DFT results

barium lead tin oxide (Ba3Pb2SnO9) in Cmmm, No. 65 (under an applied pressure of 10 GPa) was studied in PET-OMAD-S (machine-learned potential), where its volume per atom equals 14.2 A^3/atom.